First-principles data

| formula | symmetry | functional | unscreened plasma energy of the conduction electrons [eV] | lowest bare plasma energy over all polarisations [eV] | lowest plasmon energy [eV] | solar absorptance αs (opaque) [%] | T_vis of a 10 nm film [%] | hyperbolic bandwidth [eV] |
|---|---|---|---|---|---|---|---|---|
| HfTi2NbC4 | P2/m | DFT-r2SCAN | 5.15 | 5.05 | 22.70 | 52 | 27 | 0.00 |